Computed values

At the DFT-PBEsol level, Ga₃ZnTi₂ [Cmmm] shows a formation energy of -0.48 eV/atom.

According to DFT-PBEsol, ordered Al₂In₀.₅Ga₀.₅N [P-6m2] has a cell volume per atom of 13.5 Å^3/atom.

At the PET-OMat-S (machine-learned potential) level, Co₆ZrGe₄Si₂ [P-6m2] shows a cell volume per atom of 12.8 Å^3/atom.

According to DFT-PBEsol, Y5ScPt3Pd3 [Imm2] has a Θ_D (elastic) of 238.1 K.

At the optB86b-vdW level, AgScSe₂ [P2₁2₁2₁] (remark: doubtful: it includes the strain energy of another functional's geometry) shows a formation energy of -1.09 eV/atom.

At the DFT-HSE06 level, ordered RhPSe₀.₇₅S₀.₂₅ [R3] shows a formation energy of -0.88 eV/atom.

At the r²SCAN+rVV10 level, OsTe2Br12 [C2/m] shows an average Te-site bond length (3 nearest neighbors) of 2.524 Å.

According to DFT-PBEsol, In₃Y₂Ce [P4/mmm] has an elastic constant C12 of 44.07 GPa, an elastic constant C13 of 56.73 GPa, an elastic constant C33 of 90.16 GPa, an elastic constant C44 of 55.20 GPa, a Poisson's ratio ν_H in the Hill approximation of 0.285 and a longitudinal wave speed c_L in a polycrystal of 3.718 km/s.

According to r²SCAN+rVV10, ReWNb₂S₈ [Pmm2] (lattice parameters set to Nb₂WReSe₈ values) has an average DOS within approximately ±0.4 eV of the Fermi level of 0.345 states/eV per atom, a spin polarization near E_F of -32.12 %, a polycrystalline shear modulus in the Voigt-Reuss-Hill approximation of 21.68 GPa, a VRH-averaged elastic modulus E of 51.47 GPa and a Poisson's ratio ν_H in the Hill approximation of 0.187.

According to DFT-r2SCAN, MoScN₂ [Pmm2] (lattice parameters set to VMoN₂ values) has a mean distance to the closest neighbouring atom of 2.086 Å and an average Sc-site bond length (6 nearest neighbors) of 2.148 Å.

At the DFT-HSE06 level, Ga₂IrBa [P6₃/mmc] (remark: doubtful: it includes the strain energy of another functional's geometry) shows an energy relative to the Cmcm phase of 15.56 meV atom⁻¹.

According to PET-OMat-S (machine-learned potential), IrCuO4 [I41md] has a softest optical mode frequency at q = 0 (negative if unstable) of 126.3 cm^-1.